First-principles data

Crystal, Space group, System, Theory, Remark, Result, lab value
CaLi2Zn2, "I4/mmm, no. 139", -, r2SCAN, -, V/N 20.2 Å³ per atom, -
La2ScAu, "P4mm, no. 99", -, PBEsol, -, "electronic DOS in a window of about ±0.2 eV centered on the Fermi energy 1.358 states/eV per atom; mean magnitude of the group velocity on the Fermi surface 2.769 10⁵ m/s; directionally averaged bare plasma frequency 4.057 eV; ħω_p,ab 4.305 eV; Drude plasma frequency for light polarized along c 3.510 eV; directionally averaged resistivity–mean free path product 10.83 10⁻¹⁶ Ω m²", -
TiRuRhMg, F-43m, -, PBEsol, -, bulk elastic modulus 182 GPa, -
SrTiSb, "I4/mmm, no. 139", biaxially strained by -0.5% in the (110) plane, PBEsol, -, lowest q = 0 optical phonon frequency ν_opt (minus sign if imaginary) 81.10 cm^-1, -
NaCl-type indium monotelluride, -, "(111) plane strained biaxially by +2.4%, remaining dimensions unchanged", HSE06, "doubtful: the k-mesh, or the interpolation on it, may be too coarse", electronic DOS in a window of about ±0.2 eV centered on the Fermi energy 0.486 states/eV per atom; mean magnitude of the group velocity on the Fermi surface 9.306 10⁵ m/s, -
Sc3RhIn3Si2, "P-62m, no. 189", -, r2SCAN+D3(BJ)-ATM+SOC, doubtful, electronic DOS in a window of about ±0.2 eV centered on the Fermi energy 0.298 states/eV per atom, -
tin disulfide, "Pa-3, no. 205", -, PET-OMat-S (machine-learned potential), -, E_f -0.19 eV per atom, SnS2 (P-3m1): formation enthalpy = -154 kJ/mol (298 K)
SrPtAs2O8, "C2/m, no. 12", in the BaPtAs2O8 lattice, GW (G₀W₀@r2SCAN), -, calculated band gap Eg 3.52 eV, -